Simulation summary

the gas-phase protolysis Zr(OH)2F2 + H2O → Zr(OH)3F + HF by PW6B95-D3(BJ)//ωB97X-D3(BJ) (remark: the same calculation in ωB97M-V missed its lab check on transition metals' reaction enthalpies) -> ΔH_rxn at 298 K 51.3 kJ/mol
gas-phase ligand exchange Ni(tmeda)Cl2 + Al(CH3)3 → Ni(tmeda)(CH3)Cl + Al(CH3)2Cl, tmeda: tetramethylethylenediamine by PW6B95-D3(BJ)//ωB97X-D3(BJ) (remark: not checked against measurements; a ground state's spin is unsure) -> ΔH_rxn at 298 K 26.5 kJ/mol
reaction of W(CH3)6 with HI to form W(CH3)5I and CH4 in the gas phase by PBE0-D3(BJ)//ωB97X-D3(BJ) (remark: the same calculation in ωB97M-V missed its lab check on transition metals' reaction enthalpies) -> ΔH_rxn at 298 K -146.3 kJ/mol
the gas-phase protolysis SiF(OCH3)3 + HF → SiF2(OCH3)2 + CH3OH by ωB97M-V//ωB97X-D3(BJ) -> ΔH_rxn at 298 K -33.2 kJ/mol, Gibbs free energy change for the reaction at 100 °C and 1 bar -45.1 kJ/mol, Gibbs free energy change for the reaction at 200 °C and 1 bar -48.7 kJ/mol, Gibbs free energy change for the reaction at 300 °C and 1 bar -52.2 kJ/mol, Gibbs free energy change for the reaction at 400 °C and 1 bar -55.7 kJ/mol
reaction of AlH2(C2H5) with H2 to form AlH3 and C2H6 in the gas phase by CCSD(T)//ωB97X-D3(BJ) -> ΔH_rxn at 298 K -22.8 kJ/mol
gas-phase ligand-exchange reaction Ga(CH3)3 + SiF4 → Ga(CH3)2F + SiF3CH3 by CCSD(T)//ωB97X-D3(BJ) (remark: not checked against measurements) -> ΔH_rxn at 298 K 10.1 kJ/mol
reaction of RhCl(PF3)2 with H2O2 to form Rh(OOH)(PF3)2 and HCl in the gas phase by CCSD(T)//ωB97X-D3(BJ) (remark: the same calculation in ωB97M-V missed its lab check on transition metals' reaction enthalpies) -> ΔH_rxn at 298 K 17.6 kJ/mol
the gas-phase ligand exchange Ir(hfac)(CO)2 + BH3 → IrH(CO)2 + BH2OC(CF3)(CHC(CF3)(O)), hfac: hexafluoroacetylacetonate by PW6B95-D3(BJ)//ωB97X-D3(BJ) (remark: not checked against measurements) -> ΔH_rxn at 298 K 23.0 kJ/mol
the gas-phase abstraction SiH(CH3)3 + Cl → Si(CH3)3 + HCl by r2SCAN-D4//ωB97X-D3(BJ) -> ΔH_rxn at 298 K -51.0 kJ/mol
reaction of Mo(NH2)2Cl3 with NH3 to form Mo(NH2)3Cl2 and HCl in the gas phase by PBE0-D3(BJ)//ωB97X-D3(BJ) (remark: the same calculation in ωB97M-V missed its lab check on transition metals' reaction enthalpies) -> ΔH_rxn at 298 K 30.6 kJ/mol
reaction of Nb(CH3)3Cl2 with CH3OH to form Nb(CH3O)(CH3)2Cl2 and CH4 in the gas phase by ωB97M-V//ωB97X-D3(BJ) (remark: this method missed its lab check on transition metals' reaction enthalpies) -> ΔH_rxn at 298 K -168.9 kJ/mol, Gibbs free energy change for the reaction at 100 °C and 1 bar -161.3 kJ/mol, Gibbs free energy change for the reaction at 200 °C and 1 bar -159.1 kJ/mol, Gibbs free energy change for the reaction at 300 °C and 1 bar -156.9 kJ/mol, Gibbs free energy change for the reaction at 400 °C and 1 bar -154.6 kJ/mol
gas-phase ligand-exchange reaction GaH(C2H5)2 + AlH3 → GaH2(C2H5) + AlH2(C2H5) by CCSD(T)//ωB97X-D3(BJ) (remark: not checked against measurements) -> ΔH_rxn at 298 K -1.9 kJ/mol